| Formula | Symmetry | Case | Theory | Result |
|---|---|---|---|---|
| Hf5N5O2 | C2/m | neutral N vacancy (site 2 of 3), 36-atom cell | optB88-vdW | density of states within about 0.4 eV of the Fermi level 0.138 states/eV per atom |
| ordered Ge$_{0.875}$Sn$_{0.125}$ | P3m1, no. 156 | $\mathrm{Bi_{Sn}}$ center, 1-in-4 replacement | PBEsol | lattice constant a 4.111 Å; lattice constant c 13.44 Å; mean distance from the doped site to its 4 nearest neighbours 2.709 Å; change in volume per atom 1.268 % |
| W4MoN5 | P-6m2 | neutral N vacancy (site 3 of 3), 40-atom cell | r2SCAN | density of states within about 0.4 eV of the Fermi level 0.466 states/eV per atom |
| CsCl-type CsBr | Pm-3m | (110) surface, 15.0 Å film | PBE+D3(BJ) | electron affinity 1.05 eV |